Computed values

Compound & System & Method & Remark & Result \\
\hline
amorphous SiO2 with 4.1 OH per nm² & reaction Mo(CO)6 → Mo(CO)5* + CO at a full inhibitor layer of trimethoxy(phenyl)silane (bound by SiPh(OMe)3 + H* → SiC8H11O2* + CH4O; 2.1 per nm²), less one molecule per cell,, 1.45 nm² cell, gas at 10 Pa & transition-state theory on optB88-vdW//r²SCAN+rVV10 & not checked against measurements; one patch of a glass that a learned potential made; the reference layer relaxed to a lower form; the slab has a lower form; with estimated vibrations & log₁₀ of the net reaction rate per surface site (s⁻¹) at 150 °C, side reactions ignored -4.4; log₁₀ of the net reaction rate per surface site (s⁻¹) at 250 °C, side reactions ignored -3.6; log₁₀ of the net reaction rate per surface site (s⁻¹) at 350 °C, side reactions ignored -3.1 \\
amorphous MoO3 with 4.1 OH per nm² (a model of molybdenum's native oxide) & reaction O-H* + Mo(NMe2)4 → O-Mo(NMe2)3* + HNMe2 (Mo(NMe2)4 = tetrakis(dimethylamido)molybdenum), 1.46 nm² cell, gas at 10 Pa & transition-state theory on optB88-vdW//r²SCAN+rVV10 & r2SCAN+rVV10 missed its lab check on sticking probabilities; a higher saddle may lie on the way; a structure isn't fully relaxed; an unconfirmed saddle; its electronic state is in doubt; one patch of a glass that a learned potential made & log₁₀ of the net reaction rate per surface site (s⁻¹) at 150 °C, side reactions ignored 1.3; log₁₀ of the net reaction rate per surface site (s⁻¹) at 250 °C, side reactions ignored 3.3; log₁₀ of the net reaction rate per surface site (s⁻¹) at 350 °C, side reactions ignored 4.0; log₁₀ of the net reaction rate per surface site (s⁻¹) at 450 °C, side reactions ignored 4.1 \\
bare W(110) & reaction FC6H4NH2 → C6H5FN* + H* (by C-H scission), 1.13 nm² cell, gas at 10 Pa & transition-state theory on r²SCAN+rVV10 & this method missed its lab check on sticking probabilities; assumes that the H is carried off; with estimated vibrations & log₁₀ of the net reaction rate per surface site (s⁻¹) at 150 °C, side reactions ignored 3.8; log₁₀ of the net reaction rate per surface site (s⁻¹) at 250 °C, side reactions ignored 4.3; log₁₀ of the net reaction rate per surface site (s⁻¹) at 350 °C, side reactions ignored 4.3; log₁₀ of the net reaction rate per surface site (s⁻¹) at 450 °C, side reactions ignored 4.3 \\
amorphous HfO2 film surface with an areal OH density of 6.7/nm² & reaction MoCl5 → MoCl4* + Cl* at a full inhibitor layer of butylphosphonic acid (bound by BuPO3H2 + OH* → PC4H10O3* + H2O; 3.3 per nm²), 1.19 nm² cell, gas at 10 Pa & transition-state theory on rev-vdW-DF2//r²SCAN+rVV10 & not checked against measurements; an unconfirmed saddle; one patch of a glass that a learned potential made; the product can fall back, so it assumes a further step that takes 1 s; with estimated vibrations & log₁₀ of the net reaction rate per surface site (s⁻¹) at 250 °C, side reactions ignored -14.9; log₁₀ of the net reaction rate per surface site (s⁻¹) at 400 °C, side reactions ignored -14.6; log₁₀ of the net reaction rate per surface site (s⁻¹) at 550 °C, side reactions ignored -14.5 \\
clean (100) surface of TiN & reaction [C4H7O]* + HfCl4 → Cl* + [C4H7O]HfCl3* at a full inhibitor layer of butanal (bound by butanal → C4H7O* + ½ H2; 5.6 per nm²), less one molecule per cell,, 1.78 nm² cell, gas at 10 Pa & transition-state theory on r²SCAN+rVV10 & not checked against measurements; from a constrained structure, not a true saddle; in the adsorbed product the ligand only bridges to the surface; the rate leaves out the wait in a deeper state, so may be far too fast; the top may be a constrained point on the way into the layer; with estimated vibrations & log₁₀ of the net reaction rate per surface site (s⁻¹) at 150 °C, side reactions ignored 1.7; log₁₀ of the net reaction rate per surface site (s⁻¹) at 250 °C, side reactions ignored 1.2; log₁₀ of the net reaction rate per surface site (s⁻¹) at 350 °C, side reactions ignored 1.0 \\
Ru(0001) (clean surface) & reaction Ta(NMe2)5 → C10H29N5Ta* + H* (by C-H scission; Ta(NMe2)5 = pentakis(dimethylamido)tantalum) at a full inhibitor layer of bis(dimethylamino)dimethylsilane (bound by SiMe2(NMe2)2 → SiC6H17N2* + ½ H2; 1.9 per nm²), 1.57 nm² cell, gas at 10 Pa & transition-state theory on optB88-vdW//r²SCAN+rVV10 & not checked against measurements; a product has no bond to the surface, and might desorb; an unconfirmed saddle; assumes that the H is carried off; the inhibitors move aside, over an unknown barrier; with estimated vibrations & log₁₀ of the net reaction rate per surface site (s⁻¹) at 150 °C, side reactions ignored -13.6; log₁₀ of the net reaction rate per surface site (s⁻¹) at 250 °C, side reactions ignored -12.2; log₁₀ of the net reaction rate per surface site (s⁻¹) at 350 °C, side reactions ignored -11.2 \\
bare Cu(111) & reaction Hf(NEtMe)4 → C12H31HfN4* + H* (by C-H scission; Hf(NEtMe)4 = tetrakis(ethylmethylamido)hafnium) at a full inhibitor layer of butanethiol (bound by BuSH → C4H9S* + ½ H2; 6.1 per nm²), less one molecule per cell,, 1.48 nm² cell, gas at 10 Pa & transition-state theory on optB88-vdW//r²SCAN+rVV10 & not checked against measurements; a surface atom is drawn up, over an unknown barrier; an unconfirmed saddle; assumes that the H is carried off; with estimated vibrations & log₁₀ of the net reaction rate per surface site (s⁻¹) at 150 °C, side reactions ignored -18.7; log₁₀ of the net reaction rate per surface site (s⁻¹) at 250 °C, side reactions ignored -15.9; log₁₀ of the net reaction rate per surface site (s⁻¹) at 350 °C, side reactions ignored -14.0 \\
amorphous Al2O3 film surface with an areal OH density of 7.2/nm² & reaction O-H* + MoO2Cl2 → O-MoO2Cl* + HCl at a full inhibitor layer of iodoethane (bound by EtI + H* → C2H5* + HI; 4.5 per nm²), less one molecule per cell,, 1.11 nm² cell, gas at 10 Pa & transition-state theory on r²SCAN+rVV10 & not checked against measurements; one patch of a glass that a learned potential made; the slab has a lower form; with estimated vibrations & log₁₀ of the net reaction rate per surface site (s⁻¹) at 250 °C, side reactions ignored 3.4; log₁₀ of the net reaction rate per surface site (s⁻¹) at 400 °C, side reactions ignored 2.5; log₁₀ of the net reaction rate per surface site (s⁻¹) at 550 °C, side reactions ignored 1.9 \\
amorphous Si3N4 with 4.3 NH2 and 4.3 NH per nm² & reaction [C2H3O2]* + Hf(NEtMe)4 → NEtMe* + [C2H3O2]Hf(NEtMe)3 (Hf(NEtMe)4 = tetrakis(ethylmethylamido)hafnium) at a full inhibitor layer of acetic acid (bound by AcOH + NH2* → C2H3O2* + NH3; 4.3 per nm²), 1.16 nm² cell, gas at 10 Pa & transition-state theory on rev-vdW-DF2//r²SCAN+rVV10 & not checked against measurements; crowded by its periodic images; from a constrained structure, not a true saddle; its edge-sharing tetrahedra may be unusually reactive; one patch of a glass that a learned potential made; the slab has a lower form; with estimated vibrations & log₁₀ of the net reaction rate per surface site (s⁻¹) at 150 °C, side reactions ignored -31.7; log₁₀ of the net reaction rate per surface site (s⁻¹) at 250 °C, side reactions ignored -27.0; log₁₀ of the net reaction rate per surface site (s⁻¹) at 350 °C, side reactions ignored -23.7 \\
Si(100)-(2×1) with H-Si-Si-H surface dimers (one H per dimer atom) & reaction Si-H* + Hf(NMe2)4 → Si-Hf(NMe2)3* + HNMe2 (Hf(NMe2)4 = tetrakis(dimethylamido)hafnium) at a full inhibitor layer of butylphosphonic acid (bound by BuPO3H2 + H* → PC4H10O3* + H2; 5.1 per nm²), less one molecule per cell,, 1.18 nm² cell, gas at 10 Pa & transition-state theory on optB88-vdW//r²SCAN+rVV10 & not checked against measurements; a structure isn't fully relaxed; a surface atom is drawn up, over an unknown barrier; from a constrained structure, not a true saddle; its electronic state is in doubt; other bonds change too; the final products' energy is unknown; with estimated vibrations & log₁₀ of the net reaction rate per surface site (s⁻¹) at 150 °C, side reactions ignored -75.7; log₁₀ of the net reaction rate per surface site (s⁻¹) at 250 °C, side reactions ignored -62.4; log₁₀ of the net reaction rate per surface site (s⁻¹) at 350 °C, side reactions ignored -53.3 \\
H-terminated Co(0001) with one H atom in every fcc hollow & reaction aniline → C6H6N* + H* (by C-H scission), 0.84 nm² cell, gas at 10 Pa & transition-state theory on r²SCAN+rVV10 & this method missed its lab check on sticking probabilities; assumes that the H is carried off; with estimated vibrations & log₁₀ of the net reaction rate per surface site (s⁻¹) at 150 °C, side reactions ignored -18.6; log₁₀ of the net reaction rate per surface site (s⁻¹) at 250 °C, side reactions ignored -15.2; log₁₀ of the net reaction rate per surface site (s⁻¹) at 350 °C, side reactions ignored -12.9; log₁₀ of the net reaction rate per surface site (s⁻¹) at 450 °C, side reactions ignored -11.2 \\
hydroxylated ZrO2(-111) in the monoclinic phase, with 4.5 bridging OH/nm² & reaction O-H* + Ru(tmm)(CO)3 → O-Ru(CO)3(tmm·H)* (Ru(tmm)(CO)3 = tricarbonyl(trimethylenemethane)ruthenium) at a full inhibitor layer of aniline (bound by aniline + OH* → C6H6N* + H2O; 2.3 per nm²), 1.33 nm² cell, gas at 10 Pa & transition-state theory on optB88-vdW//r²SCAN+rVV10 & not checked against measurements; from a constrained structure, not a true saddle; the product can fall back, so it assumes a further step that takes 1 s; the true top may be higher; with estimated vibrations & log₁₀ of the net reaction rate per surface site (s⁻¹) at 150 °C, side reactions ignored -13.2; log₁₀ of the net reaction rate per surface site (s⁻¹) at 250 °C, side reactions ignored -13.3; log₁₀ of the net reaction rate per surface site (s⁻¹) at 350 °C, side reactions ignored -13.3 \\
Cl/Si0.5Ge0.5(100)-(2×1) (two Cl per dimer, one on each atom) & reaction GeH4 → GeH3* + H*, 1.22 nm² cell, gas at 10 Pa & transition-state theory on optB88-vdW//r²SCAN+rVV10 & r2SCAN+rVV10 missed its lab check on sticking probabilities; one random arrangement of the alloy; the product can fall back, so it assumes a further step that takes 1 s; with estimated vibrations & log₁₀ of the net reaction rate per surface site (s⁻¹) at 150 °C, side reactions ignored -16.3; log₁₀ of the net reaction rate per surface site (s⁻¹) at 250 °C, side reactions ignored -15.1; log₁₀ of the net reaction rate per surface site (s⁻¹) at 350 °C, side reactions ignored -14.6; log₁₀ of the net reaction rate per surface site (s⁻¹) at 450 °C, side reactions ignored -14.3 \\
Cu2O(100) with a bridging OH density of 5.6 nm⁻², as a model of the native oxide on Cu & reaction O-H* + MoO2Br2 → O-MoO2Br* + HBr, 1.43 nm² cell, gas at 10 Pa & transition-state theory on HSE06-D3(BJ)//r²SCAN+rVV10 & r2SCAN+rVV10 missed its lab check on sticking probabilities; an electron probably moves on adsorption; the path was followed in a higher electronic state & log₁₀ of the net reaction rate per surface site (s⁻¹) at 150 °C, side reactions ignored 4.1; log₁₀ of the net reaction rate per surface site (s⁻¹) at 250 °C, side reactions ignored 4.1; log₁₀ of the net reaction rate per surface site (s⁻¹) at 350 °C, side reactions ignored 3.9; log₁₀ of the net reaction rate per surface site (s⁻¹) at 450 °C, side reactions ignored 3.6 \\